We ran HSE06 (relaxed in HSE06) + transition-state theory with r2SCAN prefactors on H at an interstitial site in amorphous In-Zn oxide (In:Zn = 2:1 at. ratio) (168-atom model no. 8) (remark: a learned potential made the glass; the activation energy is too high, to judge by measurements; corrected for the glass's own relaxation) and found that its common logarithm of the defect's diffusion coefficient in cm² s⁻¹, charge state +1, 100 °C is -17.1, its common logarithm of the defect's diffusion coefficient in cm² s⁻¹, charge state +1, 200 °C is -13.6, its common logarithm of the defect's diffusion coefficient in cm² s⁻¹, charge state +1, 300 °C is -11.4 and its common logarithm of the defect's diffusion coefficient in cm² s⁻¹, charge state +1, 400 °C is -9.8.

When interstitial H in amorphous In-Sn-Zn oxide (In:Sn:Zn = 3:1:2) (145-atom sample no. 3) is calculated with HSE06 (relaxed in HSE06) + transition-state theory with r2SCAN prefactors (remark: a learned potential made the glass; the activation energy is too high, to judge by measurements on In-Ga-Zn oxides), the common logarithm of the defect's diffusion coefficient in cm² s⁻¹, charge state +1, 100 °C is -16.4, the common logarithm of the defect's diffusion coefficient in cm² s⁻¹, charge state +1, 200 °C is -13.2, the common logarithm of the defect's diffusion coefficient in cm² s⁻¹, charge state +1, 300 °C is -11.1 and the common logarithm of the defect's diffusion coefficient in cm² s⁻¹, charge state +1, 400 °C is -9.7.

We ran HSE06 (relaxed in HSE06) + transition-state theory with r2SCAN prefactors on H at an interstitial site in amorphous In-Sn oxide (In:Sn = 5:1 at. ratio) (mean over samples) (remark: a learned potential made the glass; the activation energy is too high, to judge by measurements on In-Ga-Zn oxides) and found that its log10 of the defect diffusion coefficient in cm²/s at 100 °C, with the Fermi level at the CBM and trapping at charge -1 is -19.2, its log10 of the defect diffusion coefficient in cm²/s at 200 °C, with the Fermi level at the CBM and trapping at charge -1 is -15.5, its log10 of the defect diffusion coefficient in cm²/s at 300 °C, with the Fermi level at the CBM and trapping at charge -1 is -13.0 and its log10 of the defect diffusion coefficient in cm²/s at 400 °C, with the Fermi level at the CBM and trapping at charge -1 is -11.4.

When interstitial H in amorphous In-Ti oxide (In:Ti = 5:1) (155-atom sample no. 6) is calculated with HSE06 (relaxed in HSE06) + transition-state theory with r2SCAN prefactors (remark: a learned potential made the glass; the activation energy is too high, to judge by measurements on In-Ga-Zn oxides), the common logarithm of the defect's diffusion coefficient in cm² s⁻¹, charge state +1, 100 °C is -18.6, the common logarithm of the defect's diffusion coefficient in cm² s⁻¹, charge state +1, 200 °C is -14.8, the common logarithm of the defect's diffusion coefficient in cm² s⁻¹, charge state +1, 300 °C is -12.3 and the common logarithm of the defect's diffusion coefficient in cm² s⁻¹, charge state +1, 400 °C is -10.7.

We ran DD-PBE0 + transition-state theory with r2SCAN prefactors on an O vacancy in amorphous In-Ga-Zn oxide (In:Ga:Zn = 1:1:4) (156-atom sample no. 4) (remark: a learned potential made the glass; not checked against measurements; corrected for the glass's own relaxation) and found that its log10 of the defect diffusion coefficient in cm²/s at 100 °C, with the Fermi level at the CBM and trapping at charge 0 is -30.4, its log10 of the defect diffusion coefficient in cm²/s at 200 °C, with the Fermi level at the CBM and trapping at charge 0 is -24.0 and its log10 of the defect diffusion coefficient in cm²/s at 300 °C, with the Fermi level at the CBM and trapping at charge 0 is -19.9.

When H at an interstitial site in amorphous In-Ga oxide (In:Ga = 1:2 at. ratio) (180-atom model no. 1) is calculated with DD-PBE0 + transition-state theory with r2SCAN prefactors (remark: a learned potential made the glass; the activation energy is too high, to judge by measurements), the common logarithm of the defect's diffusion coefficient in cm² s⁻¹, charge state +1, 100 °C is -19.2, the common logarithm of the defect's diffusion coefficient in cm² s⁻¹, charge state +1, 200 °C is -15.6, the common logarithm of the defect's diffusion coefficient in cm² s⁻¹, charge state +1, 300 °C is -13.2 and the common logarithm of the defect's diffusion coefficient in cm² s⁻¹, charge state +1, 400 °C is -11.5.